{"compound": "tetragonal YLF", "measured": "a = 5.175, c = 10.74 Å (scheelite type)", "method": "BLYP", "lattice parameter along the a axis [Å]": 5.260, "cell parameter along the c axis [Å]": 10.912}
{"compound": "KEuGeS4", "space_group": "P2_1, monoclinic", "method": "HSE06", "lattice parameter along the a axis [Å]": 6.627, "b-axis lattice constant [Å]": 6.751, "cell parameter along the c axis [Å]": 8.717, "unit-cell angle β [°]": 106.88}
{"compound": "alpha-potassium bifluoride", "space_group": "I4/mcm, tetragonal", "measured": "a = 5.67, c = 6.81 Å (tetragonal)", "method": "r2SCAN+D4", "lattice parameter along the a axis [Å]": 5.598, "cell parameter along the c axis [Å]": 6.704}
{"compound": "TiFe", "space_group": "Pm-3m, cubic", "measured": "a = 2.978 Å (B2 (CsCl type), composition approximately 50 at.% Fe)", "method": "HSE06+D3", "lattice parameter along the a axis [Å]": 3.008}